DFT results

Th2Te3Se3 (Pm) by r2SCAN => mass density 6.78 g/cm^3, formation energy with respect to competing phases 19 meV atom⁻¹, atomisation energy per atom 4.70 eV per atom
SrYGaGeO₆ (Pc) by r2SCAN+rVV10 => total magnetic moment per atom 0.0 μ_B/atom
TiTaVO₆ (P4₂nm) by r2SCAN+U => volume per atom 11 Å3/atom
chromium monosilicide (P4/nmm), dilute Sb impurity by r2SCAN => dilute heat of solution of Sb 2.47 eV, Sb solution enthalpy at saturation 2.62 eV, volume change per Sb solute atom 10.1 Å3, change in heat of solution ΔH_sol on going from the elemental reference to saturation 0.15 eV
MnIn17Ga18As35Te (Pm) by r2SCAN+rVV10 => total magnetic moment per atom 0.0 μ_B/atom
ordered In₃AsSe₂.₅S₀.₅ (Pm) by r2SCAN+rVV10 => mass density 5.43 g/cm^3, formation energy with respect to competing phases 50 meV atom⁻¹, atomisation energy per atom 3.30 eV per atom, DOS at E_F 0.03 per eV per atom
YAg₃Si₂O₇ (P6₃/m) by r2SCAN => theoretical band-gap energy 1.8 eV
In₇BAs₈S₃₂ (P4̄) by r2SCAN+rVV10 => total magnetic moment per atom 0.0 μ_B/atom